Calculated properties

We ran r2SCAN-D4/SMD//B3LYP-D4 on the aqueous cleavage of the Si-Si bond of SiF-Si at a corner of a ten-atom cage cut from silicon and capped with H, as on a (111) face (a cluster model of silicon) by F⁻ with NH4⁺ (3 further explicit waters, etchant at 1 mol/L, its parts already together, associative path) (remark: this method missed its lab check) and found that its Gibbs free energy change from the separated reactants to the product complex at 25 °C is -56.6 kJ/mol.